DFT results

Task: estimate the r2SCAN, of the electrons alone, at long wavelengths result for Rb2Ca2W3O12 (space group P212121).
Answer: refractive index n 1.643 and linear birefringence 0.003